Computed values

gaseous W(CO)5(NCMe), name: (acetonitrile)pentacarbonyltungsten by ωB97M-V//ωB97X-D3(BJ) → W 5d AO contribution to the ionized MO (vertical ionization) 62 %, O 2p AO contribution to the ionized MO (vertical ionization) 19 %, C 2p AO contribution to the ionized MO (vertical ionization) 17 %, RMS radius of the orbital vacated by vertical ionization 2.0 Å
gaseous WMe5, name: pentamethyltungsten by ωB97M-V//ωB97X-D3(BJ) → W 5d AO contribution to the ionized MO (vertical ionization) 87 %, H 1s AO contribution to the ionized MO (vertical ionization) 10 %, RMS radius of the orbital vacated by vertical ionization 1.5 Å
gaseous WH2Cl3, name: trichlorodihydridotungsten by ωB97M-V//ωB97X-D3(BJ) (remark: a structure keeps a stray imaginary mode) → W 5d AO contribution to the ionized MO (vertical ionization) 73 %, Cl 3p AO contribution to the ionized MO (vertical ionization) 24 %, RMS radius of the orbital vacated by vertical ionization 1.6 Å
gaseous W(CO)5(NH3), name: amminepentacarbonyltungsten by ωB97M-V//ωB97X-D3(BJ) → W 5d AO contribution to the ionized MO (vertical ionization) 63 %, O 2p AO contribution to the ionized MO (vertical ionization) 20 %, C 2p AO contribution to the ionized MO (vertical ionization) 14 %, RMS radius of the orbital vacated by vertical ionization 1.9 Å
gaseous WO(OMe), name: methoxooxotungsten by ωB97M-V//ωB97X-D3(BJ) → W 5d AO contribution to the ionized MO (vertical ionization) 44 %, W 6s AO contribution to the ionized MO (vertical ionization) 37 %, O 2p AO contribution to the ionized MO (vertical ionization) 13 %, fraction of the vertically ionized orbital outside the occupied free-atom shells 5 %, RMS radius of the orbital vacated by vertical ionization 1.5 Å
gaseous WBr, name: tungsten monobromide by ωB97M-V//ωB97X-D3(BJ) → W 5d AO contribution to the ionized MO (vertical ionization) 76 %, Br 4p AO contribution to the ionized MO (vertical ionization) 20 %, RMS radius of the orbital vacated by vertical ionization 1.6 Å
gaseous W(CO)4(NH3), name: amminetetracarbonyltungsten by ωB97M-V//ωB97X-D3(BJ) → W 5d AO contribution to the ionized MO (vertical ionization) 57 %, O 2p AO contribution to the ionized MO (vertical ionization) 23 %, C 2p AO contribution to the ionized MO (vertical ionization) 14 %, RMS radius of the orbital vacated by vertical ionization 1.8 Å
gaseous W(CO)2, name: dicarbonyltungsten by ωB97M-V//ωB97X-D3(BJ) → W 5d AO contribution to the ionized MO (vertical ionization) 68 %, O 2p AO contribution to the ionized MO (vertical ionization) 19 %, C 2p AO contribution to the ionized MO (vertical ionization) 11 %, RMS radius of the orbital vacated by vertical ionization 1.7 Å
gaseous WCl5(C2H4), name: pentachloro(ethylene)tungsten by ωB97M-V//ωB97X-D3(BJ) → W 5d AO contribution to the ionized MO (vertical ionization) 61 %, Cl 3p AO contribution to the ionized MO (vertical ionization) 35 %, RMS radius of the orbital vacated by vertical ionization 1.8 Å
gaseous WCl2(OH), name: dichloro(hydroxo)tungsten by ωB97M-V//ωB97X-D3(BJ) → W 5d AO contribution to the ionized MO (vertical ionization) 73 %, Cl 3p AO contribution to the ionized MO (vertical ionization) 25 %, RMS radius of the orbital vacated by vertical ionization 1.6 Å
gaseous WO(OH)2, name: dihydroxooxotungsten by ωB97M-V//ωB97X-D3(BJ) → W 5d AO contribution to the ionized MO (vertical ionization) 62 %, W 6s AO contribution to the ionized MO (vertical ionization) 34 %, RMS radius of the orbital vacated by vertical ionization 1.4 Å
gaseous WCp2H, name: bis(cyclopentadienyl)hydridotungsten by ωB97M-V//ωB97X-D3(BJ) → W 5d AO contribution to the ionized MO (vertical ionization) 72 %, C 2p AO contribution to the ionized MO (vertical ionization) 27 %, RMS radius of the orbital vacated by vertical ionization 1.7 Å
gaseous WF4(NH2), name: amidotetrafluorotungsten by ωB97M-V//ωB97X-D3(BJ) → W 5d AO contribution to the ionized MO (vertical ionization) 70 %, F 2p AO contribution to the ionized MO (vertical ionization) 21 %, H 1s AO contribution to the ionized MO (vertical ionization) 4 %, fraction of the vertically ionized orbital outside the occupied free-atom shells 5 %, RMS radius of the orbital vacated by vertical ionization 1.4 Å